Within ωB97M-V//r²SCAN+rVV10, HfCp(NMe2)3 adsorbed on Ge(100)-(2×1), with one OH and one H on each dimer, and every OH on the same side of the row (coverage 0.78 per nm², reacted: HfC11H24N3 (with H from the surface, on O)) (remark: not checked against measurements; other products may be lower) is found to have an energy of reactive adsorption from the gas phase, negative for exothermic adsorption of -2.44 eV.